Si (space group Fd-3m, No. 227), ordered alloy with Ge substituting for 1 of 2 Si atoms, electrically neutral F-43m cell of SiGe, tensile test along [111], fully relaxed apart from the imposed strain by r2SCAN meta-GGA → transverse strain (along [1-10], at 1% tensile strain) -0.1 %, transverse strain (along [1-10], at 2.5% tensile strain) -0.3 %, transverse strain (along [1-10], at 5% tensile strain) -0.6 %, transverse strain (along [1-10], at 7.5% tensile strain) -0.8 %, transverse strain (along [1-10], at 10% tensile strain) -1.0 %, transverse strain (along [1-10], at 12.5% tensile strain) -1.1 %
gaseous TaCl4(OPh), name: tetrachloro(phenoxo)tantalum by binary-encounter-Bethe (BEB) theory on Hartree-Fock orbitals with an ωB97M-V threshold (remark: not checked against measurements; Hartree-Fock's electronic state may differ from DFT's) → total electron-impact ionization cross section at 10 eV 0.215 Å², total electron-impact ionization cross section at 12 eV 0.871 Å², total electron-impact ionization cross section at 15 eV 3.12 Å², total electron-impact ionization cross section at 20 eV 9.31 Å², total electron-impact ionization cross section at 30 eV 18.4 Å², total electron-impact ionization cross section at 50 eV 26.2 Å²
bond scission of adsorbed CH$_{3}$CO that gives CH$_{3}$C* and O* on platinum (111) by r2SCAN+rVV10//rev-vdW-DF2 (remark: not checked against measurements) → reaction energy (each species adsorbed separately) 0.15 eV
bare Mo(110) slab, dicarbonyl(methylcyclopentadienyl)(nitrosyl)molybdenum adsorbed on a full inhibitor layer of butanethiol (bound by BuSH → C4H9S* + ½ H2; 5.9 per nm²), 1.54 nm² surface unit cell by r2SCAN+rVV10 → shortest distance from the molecule's H to an inhibitor's H 2.31 Å, height of the precursor's Mo above the undisturbed layer's top heavy atom 3.6 Å, net Bader charge of the adsorbed molecule -0.08 e